DFT results

## Al₂B₂N₃As (#25)
HSE06@PBE results
computed minimum vertical band gap: 2.038 eV